Calculated properties

Within CCSD(T)//ωB97X-D3(BJ), the gas-phase ion-pair formation e⁻ + PCl2(OSiMe3) → PCl(OSiMe3)⁺ + Cl⁻ + e⁻ (remark: not checked against measurements) is found to have a thermochemical threshold E_th(0 K) of 7.06 eV.
the gas-phase ion-pair formation e⁻ + Nb(vinyl)F4 → Nb(vinyl)F3⁺ (rearranged) + F⁻ + e⁻ was studied in CCSD(T)//ωB97X-D3(BJ) (remark: not checked against measurements), where its thermochemical threshold E_th(0 K) equals 9.46 eV.
the gas-phase dissociative ionization e⁻ + SbH2(OtBu) → SbH2⁺ + OtBu + 2 e⁻ was studied in B2GP-PLYP-D3(BJ)//ωB97X-D3(BJ) (remark: not checked against measurements), where its thermochemical threshold E_th(0 K) equals 11.40 eV.
the gas-phase dissociative ionization e⁻ + Ta(NMe2)4 → Ta(NMe2)3 + NMe2⁺ (rearranged) + 2 e⁻ was studied in B2GP-PLYP-D3(BJ)//ωB97X-D3(BJ) (remark: not checked against measurements), where its thermochemical threshold E_th(0 K) equals 9.35 eV.
Within CCSD(T)//ωB97X-D3(BJ), the gas-phase ion-pair formation e⁻ + GaBr3(NCMe) → GaBr2(NCMe)⁺ + Br⁻ + e⁻ (NCMe: acetonitrile) (remark: not checked against measurements) is found to have a thermochemical threshold E_th(0 K) of 6.73 eV.
the gas-phase ion-pair formation e⁻ + HNsBu2 → NsBu2⁺ (rearranged) + H⁻ + e⁻ (parent molecule: di-sec-butylamine) was studied in CCSD(T)//ωB97X-D3(BJ) (remark: not checked against measurements), where its thermochemical threshold E_th(0 K) equals 7.79 eV.
Within B2GP-PLYP-D3(BJ)//ωB97X-D3(BJ), the gas-phase ion-pair formation e⁻ + MgCp2(NH3) → MgCp(NH3)⁺ + Cp⁻ + e⁻ (remark: not checked against measurements) is found to have a thermochemical threshold E_th(0 K) of 6.26 eV.
Within CCSD(T)//ωB97X-D3(BJ), the gas-phase dissociative ionization e⁻ + Sb(SiMe3)Cl2 → SbCl2⁺ + SiMe3 + 2 e⁻ (remark: not checked against measurements) is found to have a thermochemical threshold E_th(0 K) of 10.82 eV.